Simulation summary

RPBE ΔSCF on r2SCAN+rVV10 geometries run on Ir(111) surface with a 1/4 ML (2×2) oxygen overlayer in fcc hollow sites, Al atom (bonded to 3 Cl, and to O of the surface) of intact adsorbed AlCl3, coverage 0.98 per nm² (remark: not checked against measurements) finished: core-level Al 2p3/2 binding-energy shift (relative to Al bonded to 3 Cl in gaseous AlCl3, after adding the adsorbate-free surface's work function) = -2.85 eV
PBEsol run on (In, Ta) co-doped monoclinic ZrO2 (P21/c) with 12.5% In and 12.5% Ta on the cation sites, stress-free, one quasi-random Zr24In4Ta4O64 cell (remark: not checked against measurements) finished: shortest edge of the pseudocubic cell = 5.115 Å, middle edge of the pseudocubic cell = 5.198 Å, longest edge of the pseudocubic cell = 5.289 Å
transition-state theory on rev-vdW-DF2//r2SCAN+rVV10 run on hydroxylated monoclinic ZrO2(-111) facet bearing 4.5 bridging OH groups per square nanometer, butylphosphonic acid adsorbed, 1.33 nm² cell, gas at 10 Pa (remark: not checked against measurements; includes a rearrangement of the surface) finished: log10 of the equilibrium fractional coverage by the intact molecule, ignoring reactions (250 °C) = 0.0
LAK on r2SCAN geometries run on am-InGaZnO4, Ga atom (neighbours O at 1.83, 1.86, 1.86 and 1.87 Å; nearest metal Zn at 2.81 Å; 2.53 Å from the defect) at interstitial H (charge 0; as H on metal; nearest metals Zn at 2.0 Å, Ga at 2.3 Å, Ga at 2.5 Å, Zn at 2.6 Å and Zn at 2.7 Å) (remark: a learned potential made the glass; the structure isn't a minimum in HSE06; the isotropic part lacks core polarization; this form is never the stable one in HSE06) finished: isotropic ⁶⁹Ga hyperfine coupling = -31.5 MHz, principal ⁶⁹Ga hyperfine value (smallest in size) = -30.3 MHz, principal ⁶⁹Ga hyperfine value (middle in size) = -31.6 MHz, principal ⁶⁹Ga hyperfine value (largest in size) = -32.6 MHz
r2SCAN-D4//PBE0-D3(BJ) run on gas-phase reaction SbH2(vinyl) → SbH + C2H4 (remark: not checked against measurements; the products need a change of spin) finished: activation enthalpy at 298 K (one step) = 120.9 kJ/mol
rev-vdW-DF2 run on Rh(cod)Cp adsorbed on Rh(111) precovered with 10.2 H per nm², 1.57 nm² cell, cod: 1,5-cyclooctadiene (remark: this method missed its lab check on clean surfaces) finished: formation energy (against Rh(cod)Cp(g)) = -1.36 eV, change in adsorption energy from the clean surface (positive if weaker) = 0.18 eV
r2SCAN+rVV10 run on Ga-substituted Al0.75Sc0.25N in the rocksalt structure (Ga cation-site fraction 50%), stress-free, one quasi-random Ga24Sc12Al12N48 cell finished: lattice constant a = 4.251 Å
PBE0-D3(BJ) run on gaseous Fe(PF3)3 finished: dipole moment = 3.15 D, HOMO energy = -7.00 eV, theoretical HOMO-LUMO gap = 3.87 eV, zero-point energy = 83.1 kJ/mol, standard entropy at 298 K = 531 J/(mol K), harmonic wavenumber of the strongest infrared band = 871 cm-1
RPBE ΔSCF on r2SCAN+rVV10 geometries run on Mo(110)-(2×1) with 0.5 ML of O in threefold hollow sites, C atom (in C4H10AlO; bonded to 3 H and C; one of 2 alike) of reacted AlMe2(OiPr) (split into C4H10AlO (on Mo and O) and CH3 (on Mo)), coverage 0.89 per nm² (remark: not checked against measurements; other products may be lower; the hole is probably overscreened in this small cell) finished: core-level C 1s binding-energy shift (relative to C bonded to 3 H and C in gaseous AlMe2(OiPr), after adding the adsorbate-free surface's work function) = -0.11 eV
RPBE//r2SCAN+rVV10 run on initially bare CoSi2(111), ending in a Si-Co-Si trilayer, after adsorbing 12.8 H per nm², removal of one surface atom as SiH4(g), 1.10 nm² cell (remark: not checked against measurements; an upper bound) finished: removal energy (at the easiest site found, with any ligands taken from the surface) = 1.47 eV
r²SCAN run on CuAu-I ordered InGaAs2, (H_i–V_Ga) defect complex, In and Ga in alternate (001) planes (the real alloy is mostly random), charge -2, atom: As with 1 H at 1.51 Å, 1 Ga at 2.46 Å and 2 In at 2.62 Å, 1.5 Å from the defect finished: Bader charge of As (ground state) = -0.29 e, change in the Bader charge of As (from the perfect crystal) = 0.40 e
r2SCAN+rVV10 run on bare RuAl(110), Pt atom (bonded to 3 C, and to 2 Al and 2 Ru of the surface) of intact adsorbed Pt(MeCp)Me3, coverage 1.00 per nm² (remark: partly dissociated, with a bond stretched by over 18%; at best metastable, as a reacted form is lower) finished: shortest bond length Pt-C = 2.09 Å, longest bond length Pt-C = 2.11 Å, shortest bond length Pt-Al (to the surface) = 2.36 Å, longest bond length Pt-Al (to the surface) = 2.95 Å, shortest bond length Pt-Ru (to the surface) = 2.79 Å, longest bond length Pt-Ru (to the surface) = 2.87 Å
DD-PBE0 on HSE06 geometries run on monoclinic HfO2 in P21/c, interstitial Cu, charge 0, spin 1/2, about C1 symmetry, nucleus: Hf with 7 O at 2.04 to 2.29 Å, 4.29 Å from the atom with the most spin (remark: this charge is never the stable one) finished: net spin on the atom (in its Voronoi cell) = 0.019 electrons
r²SCAN run on Mo2N in #141, free-standing 0.4 nm thick (001) film, 6 atomic layers finished: relaxed interlayer spacing (layers 1 and 2 from the top, negative as they have swapped) = -0.287 Å, relaxed interlayer spacing (layers 2 and 3 from the top) = 0.415 Å, relaxed interlayer spacing (layers 3 and 4 from the top) = 1.542 Å
rev-vdW-DF2 run on dissociation of adsorbed CH2NCCH into adsorbed CHCNCH and H on the Al/Co-terminated CoAl(110) surface finished: C-H distance in the transition state (breaking bond) = 1.55 Å, magnitude of the transition state's imaginary frequency (rigid slab) = 734 cm-1, net Bader charge on the adsorbate in the transition state = -1.76 e, zero-point correction to the forward barrier = -0.15 eV
HSE06 run on interstitial F in amorphous Ga2O3, at a site where it rests at charge -1 as a fluoride ion, with F bonded to Ga at 1.96 Å, Ga at 2.24 Å, Fermi level at the conduction band minimum, against ½F2 (remark: a learned potential made the glass; not checked against measurements; one site in one model) finished: formation energy (charge -1) = -4.12 eV
HISS run on N vacancy near the interface of a Si3N4 layer on the polar faces of GaN, 1.2 Å into the amorphous Si3N4 from interface 1, the Ga face, (0001), of GaN against Si3N4, at a site bonded to 1 Ga + 2 Si, Fermi level at the VBM of GaN, against N2 molecules (remark: one site in one model; not checked against measurements) finished: formation energy (charge +3) = -1.08 eV, formation energy (charge +2) = 0.52 eV, formation energy (charge +1) = 1.44 eV, formation energy (charge 0) = 4.59 eV, formation energy (charge -1) = 7.94 eV
optB88-vdW//r2SCAN+rVV10 run on clean Ru(0001), reaction RuO4 → RuO3* + O* at a full inhibitor layer of HCOOH (bound by HCOOH → CHO2* + ½ H2; 7.6 per nm²), 1.57 nm² cell (remark: not checked against measurements; other bonds change too; the top may be a constrained point on the way into the layer) finished: transition-state energy (relative to the separated reactants) = 0.03 eV, shift of the transition-state energy by the inhibitor (inhibited less uninhibited surface, each at its best site) = 4.59 eV
B2GP-PLYP-D3(BJ)//ωB97X-D3(BJ) run on gas-phase dissociative ionization e⁻ + TeH(OMe) → TeH⁺ + OCH3 + 2 e⁻ (remark: not checked against measurements) finished: thermochemical threshold energy at 0 K = 10.98 eV
r2SCAN+rVV10 run on uncovered TiN(100) surface, reaction Hf(NEtMe)4 → Hf(NEtMe)3* + NEtMe* (dissociative adsorption), 1.16 nm² cell finished: zero-point correction to the reaction energy (from the separated reactants to the product) = 0.00 eV
r2SCAN+rVV10 run on B-doped wurtzite GaN with B on 16.7% of cation sites, (0001) film at +3% biaxial strain, one quasi-random Ga40B8N48 cell (remark: not checked against measurements) finished: longitudinal sound speed along c at open circuit = 8.37 km/s
ωB97M-V/SMD//B3LYP-D4 with no outer waters run on uncharged aqueous species [WOF4(H2O)], distorted octahedral, singlet finished: Wiberg bond order from W to F = 0.71, Wiberg bond order from W to oxo = 1.91, Wiberg bond order from W to water = 0.23
r2SCAN+rVV10 run on normal-density SiO2 continuous random network generated by bond switching, reaction Si-O + H2O → Si-OH + H-O of one molecule with one Si-O bond, at one 1.63 Å bond picked for a low transition state, with the attacked Si bonded to 4 O, and the leaving O to 2 Si at an angle of 130° to the bond (remark: barely checked against measurements; the glass is a bond-switching model; probably about 0.2 eV too low, to judge by coupled cluster on molecules) finished: transition-state energy (relative to the free gas and the empty glass) = 0.34 eV, activation barrier (from the molecule's lowest state beside the bond) = 0.65 eV
scalar-relativistic r2SCAN run on two-atom system of uncharged Si and Ni in free space, lowest electronic state found, spin-unrestricted finished: expectation value of S² (0.2 Å apart) = 0.00, expectation value of S² (0.25 Å apart) = 2.01, expectation value of S² (0.3 Å apart) = 2.01, expectation value of S² (0.35 Å apart) = 2.01, expectation value of S² (0.4 Å apart) = 2.00, expectation value of S² (0.45 Å apart) = 2.01